Simulation summary

GaAl2N2As (P3m1), neutral N-on-As antisite (N_As) (site 2 of 2), 48-atom supercell by SCAN → DOS within ~0.4 eV of EF 0.075 states/eV per atom